First-principles data

| Crystal | Symmetry | Theory | Largest local magnetic moment (spin contribution) [Bohr magnetons] |
|---|---|---|---|
| Mn₂Zn₂Nb₂O₉ | P3̄c1, trigonal | r²SCAN | 4.480 |
| vanadium disulfide (VS₂) | Pa3̄, cubic | r²SCAN | 2.243 |